Computed values

- Sr2Ag2PSb [#187], +4.5% biaxial strain in the (10-10) plane: r²SCAN near-Fermi-level density of states (DOS, window half-width ≈ 0.2 eV) 0.034 states/eV per atom, total energy per atom referenced to zero strain 28.00 meV per atom, average in-plane stress (tensile positive) 3.594 GPa
- CuZnGa2 [#63]: r²SCAN mean atomic volume 15 Å³ per atom
- C14H24N2NiO15P4 [#15]: PBEsol+SOC net magnetic moment μ 0.0 Bohr magnetons per atom
- WCd6 [#225]: OFR2 mean atomic volume 21 Å³ per atom
- Ag3SbO4 [#15]: SevenNet-0 (machine-learned potential) (remark: without LO-TO splitting) top zone-centre optical mode 632 1/cm
- Ruddlesden-Popper Ba2ZrO4 [I4/mmm], +3% shear strain between [001] and [100]: LDA (remark: doubtful) direction-averaged hole mass mh (harmonic mean) 1.460 mₑ
- Ti2Co3Al [#166]: WC mean atomic volume 13 Å³ per atom
- Sc4SiTe3 [#221]: GAM isotropic Poisson ratio (VRH) 0.275, polycrystalline P-wave velocity 4.507 km s⁻¹, polycrystalline transverse sound velocity 2.513 km s⁻¹, Debye temperature ΘD from the average sound velocity 287.2 K
- BaPdS3 [#194]: PBEsol lowest q = 0 optical phonon frequency ν_opt (minus sign if imaginary) 12.40 1/cm
- VAu3 [#221], spins parallel: r²SCAN near-Fermi-level density of states (DOS, window half-width ≈ 0.4 eV) 0.850 states/eV per atom, spin polarization around the Fermi energy 56.79 %, maximum site-projected spin moment 2.735 μ_B
- Co2Ni3Cu2Al7 [#38]: PBEsol ΔHf -0.5 eV/atom
- RbLiGeF6 [#149], +3% biaxial strain in the (11-20) plane: HSE06 calculated band gap 8.5 eV